Calculated properties

Task: estimate the r2SCAN+rVV10 shifted to the HSE06 gap result for triclinic C₂₁H₂₄O₁₁ (space group No. 1).
Answer: direct absorption edge (α = 1 μm⁻¹) 4.45 eV, calculated absorption edge offset above Eg 0.00 eV, direct absorption edge (α = 10 μm⁻¹) 4.45 eV, α_dir(589 nm) 0.00 per μm and photovoltaic efficiency limit of a 0.5 μm film from direct optical transitions 0.0 %

Task: estimate the r2SCAN+rVV10 shifted to the HSE06 gap result for triclinic C₂₆H₂₈N₆O₄S₂ (space group No. 2).
Answer: direct absorption edge (α = 1 μm⁻¹) 3.82 eV, calculated absorption edge offset above Eg 0.03 eV, direct absorption edge (α = 10 μm⁻¹) 3.94 eV, α_dir(589 nm) 0.00 per μm and photovoltaic efficiency limit of a 0.5 μm film from direct optical transitions 0.2 %

Task: estimate the r2SCAN+U shifted to the HSE06 gap result for orthorhombic RbAlVF₆ (space group No. 74).
Answer: direct absorption edge (α = 1 μm⁻¹) 5.55 eV, calculated absorption edge offset above Eg 2.00 eV, direct absorption edge (α = 10 μm⁻¹) 9.81 eV, α_dir(589 nm) 0.00 per μm and photovoltaic efficiency limit of a 0.5 μm film from direct optical transitions 0.0 %

Task: estimate the r2SCAN+rVV10 shifted to the HSE06 gap result for monoclinic PdF₄ (space group No. 13).
Answer: direct absorption edge (α = 1 μm⁻¹) 3.34 eV, calculated absorption edge offset above Eg 0.24 eV, direct absorption edge (α = 10 μm⁻¹) 3.94 eV, α_dir(589 nm) 0.00 per μm and photovoltaic efficiency limit of a 0.5 μm film from direct optical transitions 1.8 %

Q: What does r2SCAN+rVV10 shifted to the HSE06 gap give for orthorhombic CsLiThSe₃ (space group No. 63)?
A: The direct absorption edge (α = 1 μm⁻¹) is 3.44 eV, the calculated absorption edge offset above Eg is 0.26 eV, the direct absorption edge (α = 10 μm⁻¹) is 3.68 eV, the α_dir(589 nm) is 0.00 per μm and the photovoltaic efficiency limit of a 0.5 μm film from direct optical transitions is 1.5 %.

Task: estimate the r2SCAN+U shifted to the HSE06 gap result for monoclinic Cs₂U₃(HPO₃)₄(PO₄)₂ (space group No. 12).
Answer: direct absorption edge (α = 1 μm⁻¹) 3.51 eV, calculated absorption edge offset above Eg 0.13 eV, direct absorption edge (α = 10 μm⁻¹) 6.22 eV, α_dir(589 nm) 0.00 per μm and photovoltaic efficiency limit of a 0.5 μm film from direct optical transitions 0.7 %

Task: estimate the r2SCAN shifted to the HSE06 gap result for monoclinic Sr₂CaWO₆.
Answer: direct absorption edge (α = 1 μm⁻¹) 4.91 eV, calculated absorption edge offset above Eg 0.26 eV, direct absorption edge (α = 10 μm⁻¹) 5.09 eV, α_dir(589 nm) 0.00 per μm and photovoltaic efficiency limit of a 0.5 μm film from direct optical transitions 0.0 %

Q: What does r2SCAN+U+rVV10 shifted to the HSE06 gap give for monoclinic CrO(AsO₄) (space group No. 14)?
A: The direct absorption edge (α = 1 μm⁻¹) is 3.14 eV, the calculated absorption edge offset above Eg is 0.08 eV, the direct absorption edge (α = 10 μm⁻¹) is 3.58 eV, the α_dir(589 nm) is 0.00 per μm and the photovoltaic efficiency limit of a 0.5 μm film from direct optical transitions is 3.2 %.

Q: What does r2SCAN shifted to the HSE06 gap give for β-ZnP₂O₆?
A: The direct absorption edge (α = 1 μm⁻¹) is 7.34 eV, the calculated absorption edge offset above Eg is 0.39 eV, the direct absorption edge (α = 10 μm⁻¹) is 8.48 eV, the α_dir(589 nm) is 0.00 per μm and the photovoltaic efficiency limit of a 0.5 μm film from direct optical transitions is 0.0 %.

Task: estimate the r2SCAN+rVV10 shifted to the HSE06 gap result for orthorhombic LaI₃ (space group No. 63).
Answer: direct absorption edge (α = 1 μm⁻¹) 3.26 eV, calculated absorption edge offset above Eg 0.61 eV, direct absorption edge (α = 10 μm⁻¹) 3.66 eV, α_dir(589 nm) 0.00 per μm and photovoltaic efficiency limit of a 0.5 μm film from direct optical transitions 2.5 %

Q: What does r2SCAN shifted to the HSE06 gap give for NaGdOSe (space group I-4m2)?
A: The direct absorption edge (α = 1 μm⁻¹) is 2.92 eV, the calculated absorption edge offset above Eg is 0.32 eV, the direct absorption edge (α = 10 μm⁻¹) is 3.93 eV, the α_dir(589 nm) is 0.00 per μm and the photovoltaic efficiency limit of a 0.5 μm film from direct optical transitions is 4.8 %.

Task: estimate the r2SCAN+rVV10 shifted to the HSE06 gap result for triclinic C₁₀H₁₄Cl₂N₈O₃ (space group No. 2).
Answer: direct absorption edge (α = 1 μm⁻¹) 4.69 eV, calculated absorption edge offset above Eg 0.03 eV, direct absorption edge (α = 10 μm⁻¹) 4.95 eV, α_dir(589 nm) 0.00 per μm and photovoltaic efficiency limit of a 0.5 μm film from direct optical transitions 0.0 %

Q: What does r2SCAN shifted to the HSE06 gap give for Li2Ag2ZnF6 (space group C2/m)?
A: The direct absorption edge (α = 1 μm⁻¹) is 4.68 eV, the calculated absorption edge offset above Eg is 0.87 eV, the direct absorption edge (α = 10 μm⁻¹) is 6.05 eV, the α_dir(589 nm) is 0.00 per μm and the photovoltaic efficiency limit of a 0.5 μm film from direct optical transitions is 0.0 %.

Task: estimate the r2SCAN+rVV10 shifted to the HSE06 gap result for CH6N2O3 (space group Pbcn).
Answer: direct absorption edge (α = 1 μm⁻¹) 7.02 eV, calculated absorption edge offset above Eg 0.32 eV, direct absorption edge (α = 10 μm⁻¹) 7.94 eV, α_dir(589 nm) 0.00 per μm and photovoltaic efficiency limit of a 0.5 μm film from direct optical transitions 0.0 %

Q: What does r2SCAN+rVV10 shifted to the HSE06 gap give for orthorhombic C₆H₄N₂O₅ (space group No. 19)?
A: The direct absorption edge (α = 1 μm⁻¹) is 3.13 eV, the calculated absorption edge offset above Eg is 0.00 eV, the direct absorption edge (α = 10 μm⁻¹) is 3.15 eV, the α_dir(589 nm) is 0.00 per μm and the photovoltaic efficiency limit of a 0.5 μm film from direct optical transitions is 3.2 %.

Task: estimate the r2SCAN shifted to the HSE06 gap result for monoclinic Li₄BeCl₆ (space group No. 9).
Answer: direct absorption edge (α = 1 μm⁻¹) 7.43 eV, calculated absorption edge offset above Eg 0.13 eV, direct absorption edge (α = 10 μm⁻¹) 8.26 eV, α_dir(589 nm) 0.00 per μm and photovoltaic efficiency limit of a 0.5 μm film from direct optical transitions 0.0 %